Simulation summary

crystal; symmetry; system; method; remark; result
TiAl3; I4/mmm; TiAl3-type (D0_22), 0.2 at.% Al-rich; RPBE + dilute-defect thermodynamics; "the same calculation in r2SCAN missed its lab check on diffusion in compounds; a lower path may exist"; Q_eff for c-axis diffusion via divacancies at 300 °C, E_f + Em 4.56 eV
Pd2Si; P-62m; 0.2 at.% excess Si; RPBE + dilute-defect thermodynamics; "the same calculation in r2SCAN missed its lab check on diffusion in compounds; a lower path may exist; may depend on the cell's size; the crystal distorts easily, so it may depend on the cell"; Q_eff for c-axis diffusion via divacancies at 300 °C, E_f + Em 2.66 eV
Ni2Si; Pnma; 0.2 at.% excess Si; PBEsol + dilute-defect thermodynamics; "the same calculation in r2SCAN missed its lab check on diffusion in compounds; a lower path may exist"; Q2V,eff (∥ b, 300 °C), E_f,2V + Em,2V 3.79 eV
AlZr; Cmcm; off-stoichiometric, +0.2 at.% Al; r2SCAN + dilute-defect thermodynamics; "this method missed its lab check on diffusion in compounds; a lower path may exist"; effective Ea of diffusion by the divacancy mechanism at 300 °C, a direction, sum of formation and migration energies 5.50 eV
PtAl; P213; 0.2 at.% excess Al; PBEsol + dilute-defect thermodynamics; "the same calculation in r2SCAN missed its lab check on diffusion in compounds; a lower path may exist"; Q_eff for diffusion via divacancies at 300 °C, E_f + Em 4.23 eV